DFT results

crystal, space group, case, functional, remark, formation energy [eV/atom], lab value
MoSi2-type Au2Al, -, -, r2SCAN+SOC, -, -0.3, Au2Al (γ): formation enthalpy = -104.7 kJ/mol
V2Ru4ZnSi, P4/nmm, 2 + 2 superlattice, PBEsol, -, -0.5, -
Cu2GeSTe2, Imm2, -, PET-OMat-S (machine-learned potential), -, -0.1, -
PbZnSe2, -, sheet, MACE-MPA-0 (machine-learned potential), doubtful: it includes the strain energy of another functional's geometry, -0.5, -
Eu2Li2Te2HF, P-4m2, 1/1 superlattice, PBEsol, -, -1.7, -
In3GaTe2S2, Pm, -, r2SCAN, doubtful: it includes the strain energy of another functional's geometry, -0.5, -
Fe4MnCoPt4Ni2, P4mm, 2/2 superlattice, r2SCAN, -, -0.2, -
Ti2Pd2SiGe, Pmc21, 4/4 superlattice, PET-OMat-S (machine-learned potential), -, -0.8, -
YLuTa2S8, P2/m, 1/1 superlattice, LDA, doubtful: it includes the strain energy of another functional's geometry, -1.4, -
BaLa2O2, I4/mmm, -, SOGGA, -, -2.2, -
MgYAu2Zn2, P-3m1, -, vdW-DF-cx, doubtful: it includes the strain energy of another functional's geometry, -0.6, -
Nb2AsP, Cm, -, r2SCAN, -, -0.9, -